First-principles data

formula & symmetry & case & functional & RPBE dissociative adsorption energy of CH₄ (adjacent fragments) [eV] \\
\hline
InPd₂Th₂ & #127 & (201) slab & RPBE & 0.13 \\